{"formula": "AuLa4Pt3", "sg": "Pm-3m", "case": "neutral Au-on-La antisite defect (next to 2 Au and 4 Pt), 32-atom host supercell", "xc": "PBEsol", "average outward displacement of the defect's nearest neighbors [Å]": -0.206, "largest host-atom relaxation distance [Å]": 0.599}